At the PET-MAD-S 1.6 (machine-learned potential) level, Ga2PN (P-4m2) shows an energy of mixing from GaP and GaN in the F-43m structure of 247.8 meV/atom. According to PBEsol, Ga4P3N (P-43m) has an energy of mixing from GaP and GaN in the F-43m structure of 153.3 meV/atom.